wurtzite GaN [P63mc], Al on Ga's site next to interstitial N, charge 0, spin 1/2, about C1 symmetry, nucleus: Ga with 4 N at 1.89 to 1.94 Å, 2.78 Å from the atom with the most spin
functional: PBEsol on HSE06 geometries
remark: the isotropic part lacks core polarization
isotropic ⁶⁹Ga hyperfine coupling a: 80.5 MHz
axial ⁶⁹Ga hyperfine coupling b (A∥ = a + 2b): 12.3 MHz